Simulation summary

With EAM (force field), we obtain for WMoCuAl₅ intermetallic (P4/mmm, tetragonal) a shear modulus (Hill average) of 33.14 GPa, a Young's modulus (Hill average) of 89.28 GPa, an elastic constant C11 of 128.0 GPa, an elastic constant C12 of 97.84 GPa, an elastic constant C13 of 79.32 GPa and an elastic constant C33 of 113.5 GPa.
Calculations on BiSbN₂Cl₂ (Cmmm, orthorhombic) with SevenNet-l3i5 (machine-learned potential) yield a shear modulus (Hill average) of 36.62 GPa and a Young's modulus (Hill average) of 96.56 GPa.
Calculations on La₄Se₃S (Pm-3m, cubic) with DFT (PBE) yield a shear modulus (Hill average) of 34.82 GPa, a Young's modulus (Hill average) of 89.88 GPa, an elastic constant C11 of 177.5 GPa, an elastic constant C12 of 18.58 GPa and an elastic constant C44 of 18.53 GPa.
Calculations on barium niobium antimonide (BaNbSb₂) (I4/mmm, tetragonal) with DFT (PBEsol) yield a shear modulus (Hill average) of 30.23 GPa, a Young's modulus (Hill average) of 77.43 GPa, an elastic constant C11 of 93.51 GPa, an elastic constant C12 of 65.15 GPa, an elastic constant C13 of 33.76 GPa and an elastic constant C33 of 85.61 GPa.
Calculations on GeHf₅N₈ (R-3m, rhombohedral) with PET-MAD-S 1.6 (machine-learned potential) yield a shear modulus (Hill average) of 93.89 GPa, a Young's modulus (Hill average) of 246.7 GPa, an elastic constant C11 of 393.4 GPa, an elastic constant C12 of 152.3 GPa, an elastic constant C13 of 136.0 GPa and an elastic constant C33 of 357.3 GPa.
Calculations on calcium vanadium oxide (Ca₃VO₄) (Pm-3m, cubic) with DFT (r2SCAN) yield a shear modulus (Hill average) of 89.21 GPa, a Young's modulus (Hill average) of 217.8 GPa, a largest spin moment on one atom of 2.336 μB, a Poisson's ratio (Hill average) of 0.221, a longitudinal speed of sound in a polycrystal of 8.059 km/s and a transverse speed of sound in a polycrystal of 4.824 km/s.
With DFT (PBEsol), we obtain for potassium copper oxide (KCuO) (I4/mmm, tetragonal) a shear modulus (Hill average) of 14.68 GPa, a Young's modulus (Hill average) of 38.57 GPa, an elastic constant C11 of 61.69 GPa, an elastic constant C12 of 27.95 GPa and an elastic constant C13 of 17.00 GPa.
With MACE-MPA-0 (machine-learned potential), we obtain for indium aluminum gallium sulfide (InAl₂GaS₆) (R3, rhombohedral) a shear modulus (Hill average) of 33.50 GPa, a Young's modulus (Hill average) of 88.98 GPa, an elastic constant C11 of 142.6 GPa, an elastic constant C12 of 72.73 GPa, an elastic constant C13 of 50.57 GPa and an elastic constant C33 of 144.2 GPa.